Task: estimate the ωB97X-D3(BJ) result for gaseous GaI3⁻ (doublet, anion of: gallium triiodide).
Answer: Ga–I distance (center to ligand) 2.596 Å, smallest I–Ga–I valence angle 108 ° and largest I–Ga–I bond angle 109 °

Q: What does PBE0-D3(BJ) give for gaseous GaI2?
A: The r(Ga-I) between the central atom and the ligand is 2.529 Å, the intrinsic atomic orbital charge on the central Ga is 0.22 e and the QTAIM atomic charge q(Ga) at the central atom is 0.76 e.

Q: What does ωB97X-D3(BJ) give for gaseous GaI2⁺ (singlet, cation of: gallium diiodide)?
A: The Ga–I distance (center to ligand) is 2.346 Å and the θ_I-Ga-I is 180 °.